At the DD-PBE0 on HSE06 geometries level, the Si_Hf-Ta_Hf associate in Hf1 O2 (Pca21, orthorhombic) (charge -2, spin 1/2, about C1 symmetry, nucleus: Hf with 7 O at 2.05 to 2.30 Å, 3.47 Å from the atom with the most spin) (remark: the electron may be partly the host's own) shows an atomic spin population (Voronoi partitioning) of 0.002 electrons. According to PBEsol on HSE06 geometries, the Ag_Si defect in 3C-SiC (3C polytype, charge -2, spin 1/2, about C3v symmetry, nucleus: Si with 4 C at 1.82 to 1.90 Å, 4.97 Å from the atom with the most spin, mean of 3 alike) (remark: a mean over unlike nuclei or directions) has an atomic spin population (Voronoi partitioning) of 0.015 electrons.